Computed values

| crystal | symmetry | functional | CIE L* | CIELAB red-green coordinate a* | b* value | CIELAB chroma |
|---|---|---|---|---|---|---|
| Sc6GaTe3S2 | C2/m | DFT-r2SCAN | 66 | 4 | 6 | 7 |
| Tm2RuB6 | Pbam | DFT-r2SCAN | 75 | 0.00 | 2 | 2 |
| CuGa2Se4 | I-42m | DFT-r2SCAN | 47 | -1 | -11 | 11 |
| Sr2PdGa2 | C2/m | DFT-r2SCAN | 82 | 1 | 8 | 8 |
| SrCuGe | Imm2 | DFT-r2SCAN | 75 | -1 | -3 | 3 |
| Ba2PdGe2 | C2/m | DFT-r2SCAN | 69 | 5 | 3 | 6 |
| CoNiCuAl | F-43m | DFT-r2SCAN | 83 | 0.00 | 9 | 9 |
| HfZr2NiIr2Ga3 | Amm2 | DFT-r2SCAN | 76 | 4 | -2 | 4 |
| Sr2Mg6Au3 | P-62m | DFT-r2SCAN | 91 | 2 | 2 | 3 |
| YNiPtGa | P63mc | DFT-r2SCAN | 79 | -1 | 9 | 9 |
| HfZnGa6 | P4/mmm | DFT-r2SCAN | 90 | 0.00 | 2 | 2 |
| Ta4GaAlB2 | P-6m2 | DFT-r2SCAN | 73 | 0.00 | 4 | 4 |
| Ba2LaPd9 | R-3m | DFT-r2SCAN | 78 | -1 | 2 | 2 |
| Sc6SnAs2Te3 | C2/m | DFT-r2SCAN | 66 | 3 | 0.00 | 3 |
| Nb10Ge7 | P-31m | DFT-r2SCAN | 77 | 1 | 3 | 4 |
| ScZrCoRu | P4mm | DFT-r2SCAN | 75 | 0.00 | -3 | 3 |